SrCaO2 (#166), +2% biaxial strain in the (0001) plane; rigid-ion Morse (force field); volume: 15.5 Å³ per atom
K2SrCdSb2 (#115); HSE06; volume: 37.2 Å³ per atom
PtGe3Ni2Si3 (#38), at 16 GPa; r²SCAN; volume: 13.3 Å³ per atom
Ga4NAs3 (Cm), at 2.5 GPa; LDA; volume: 18.6 Å³ per atom